clean Rh(111), reaction NMe2* → NMe* + CH3* (ligand's decomposition on a metal; following HNMe2 → NMe2* + H), in-plane supercell area 0.99 nm² by r2SCAN+rVV10 (remark: r2SCAN+rVV10's magnetism here may be an artefact) → d(N–C) at the TS (bond cleaved) 1.98 Å, lower bound on the TS imaginary frequency 593 1/cm